compound & symmetry & system & method & remark & net moment [μB/atom] \\
\hline
CrSr$_{2}$O$_{2}$Cl$_{2}$ & I4/mmm, tetragonal & - & HSE & not the ground state & 0.57 \\
WTiS$_{2}$Te$_{2}$ & P$\bar{6}$m2, hexagonal & uniaxial strain ε = +1% along [11$\bar{2}$0] & rVV10 & doubtful: the cells may be in different spin or electronic states, so their differences needn't come from the stated change & 0.02 \\
Fe-Pt-Pd compound Fe$_{3}$Pt$_{2}$Pd & P4/mmm, tetragonal & - & optPBE-vdW & - & 1.64 \\
Zr4VWN6 & C2/m & - & LDA & not the ground state & 0.13 \\